First-principles data

Q: What does DFT (PBEsol) give for SrPd2As2 (space group No. 139)?
A: The bulk modulus B is 92 GPa.

In the lab, CuGaSe2 (I-42d) shows a bulk modulus of 71 GPa (chalcopyrite).
Task: estimate the DFT (r2SCAN) result for chalcopyrite copper gallium diselenide.
Answer: bulk modulus B 70 GPa

Task: estimate the DFT (PBEsol) result for Cs3TeO4Cl (space group No. 215).
Answer: bulk modulus B 18 GPa

Q: What does hybrid DFT (HSE06) give for AlB3P2As2 (space group No. 156)?
A: The bulk modulus B is 125 GPa.

Q: What does rVV10 give for VInSbF6 (space group P3)?
A: The bulk modulus B is 23 GPa.

Q: What does DFT (PBEsol) give for NaSr2InI2Br4 (space group No. 1)?
A: The bulk modulus B is 17 GPa.

Q: What does PET-OMAD-S (machine-learned potential) give for Mg2Zn2Se3Te (space group No. 160)?
A: The bulk modulus B is 49 GPa.

Q: What does DFT (PBEsol) give for Cs2KInBr4 (space group No. 10)?
A: The bulk modulus B is 15 GPa.

Task: estimate the DFT (PBEsol) result for LaZrBiO6 (space group No. 149).
Answer: bulk modulus B 122 GPa

Task: estimate the DFT (PBEsol) result for Pt2CuAl (space group No. 139).
Answer: bulk modulus B 221 GPa

Q: What does DFT (PBEsol) give for IrSi2 (space group No. 140)?
A: The bulk modulus B is 216 GPa.

Task: estimate the DFT (PBEsol) result for YIrInGa4 (space group No. 123).
Answer: bulk modulus B 100 GPa

Measurements on TiO2 (P42/mnm) find a bulk modulus of 210 GPa (rutile).
Task: estimate the DFT (PBEsol) result for rutile (titanium dioxide).
Answer: bulk modulus B 227 GPa

Q: What does DFT (PBEsol) give for Li2SiTeO6 (space group No. 146)?
A: The bulk modulus B is 92 GPa.

Task: estimate the hybrid DFT (HSE06) result for LaRh2B2N (space group No. 139).
Answer: bulk modulus B 215 GPa

Task: estimate the DFT (PBEsol) result for Ba2SrSi6 (space group No. 148).
Answer: bulk modulus B 58 GPa

Task: estimate the DFT (PBEsol) result for NaKTl2Br4 (space group No. 65).
Answer: bulk modulus B 20 GPa

Task: estimate the Stillinger-Weber (force field) result for Cd2HgZnTe4 (space group No. 156).
Answer: bulk modulus B 46 GPa

Q: What does PET-OMAD-S (machine-learned potential) give for GaAl2N3 (space group No. 71)?
A: The bulk modulus B is 252 GPa.

Task: estimate the HISS result for ordered ZrAl0.5In0.5 (space group No. 47).
Answer: bulk modulus B 110 GPa

Task: estimate the N12 result for CoNiP (space group P4/nmm).
Answer: bulk modulus B 246 GPa

Q: What does r2SCAN+D3(BJ) give for Ca2CuZn (space group R3m)?
A: The bulk modulus B is 31 GPa.

Task: estimate the N12 result for IrNiCuAl (space group F-43m).
Answer: bulk modulus B 201 GPa

Q: What does PET-OMat-S (machine-learned potential) give for BaNiAs (space group No. 187)?
A: The bulk modulus B is 59 GPa.

Task: estimate the DFT (r2SCAN) result for BaYNi2Si2 (space group P4mm) (remark: doubtful: it relaxed to a cell whose proportions differ from the given one's by over 8%).
Answer: bulk modulus B 32 GPa

Task: estimate the DFT (PBEsol) result for LaNi3Si (space group No. 99).
Answer: bulk modulus B 130 GPa

Q: What does PET-OMAD-S (machine-learned potential) give for Ba2Cu2STe2 (space group No. 12)?
A: The bulk modulus B is 42 GPa.

Task: estimate the DFT (PBEsol) result for TaMo3Au2 (space group No. 38).
Answer: bulk modulus B 234 GPa

Task: estimate the MACE-MPA-0 (machine-learned potential) result for BaMgBiH (space group No. 156).
Answer: bulk modulus B 29 GPa

Q: What does PET-OMAD-S (machine-learned potential) give for BeCuAlSe3 (space group No. 8)?
A: The bulk modulus B is 71 GPa.

Q: What does PET-MAD-S 1.6 (machine-learned potential) give for FrCsAgScCl6 (space group No. 216)?
A: The bulk modulus B is 29 GPa.

Q: What does DFT-LDA give for SnGeSTe (space group No. 31)?
A: The bulk modulus B is 33 GPa.